Computed values

GGA-PBEsol predicts that hexagonal YCuSn in P6₃mc, No. 186 has a cell volume per atom of 21 A^3/atom.
PET-OMat-S (machine-learned potential) predicts that rhombohedral BeHg₃S₂Te₂ in R3m, No. 160 has a lowest optical phonon frequency at Γ (imaginary shown as negative) of 14.06 cm^-1.
GGA-PBEsol predicts that tetragonal SrMgAg in I4/mmm, No. 139 has a DOS within ~0.2 eV of EF of 0.720 states/eV per atom, a direction-averaged Drude plasma frequency of 4.750 eV, a ħω_p,ab of 5.274 eV, an intraband plasma energy for polarisation parallel to the c axis of 3.472 eV, a directionally averaged resistivity–mean free path product of 14.49 10⁻¹⁶ Ω m² and an in-plane ρ0 × λ (⊥ c) of 12.12 10⁻¹⁶ Ω m².
r²SCAN gives rhombohedral Rb₃NbSeTe₃ in R3m, No. 160 ((0001) in-plane biaxial strain of +2.4%, no out-of-plane cell relaxation) a ΔE vs. the undeformed cell of 3.587 meV/atom and a mean in-plane stress σ∥ (positive = tensile) of 0.539 GPa.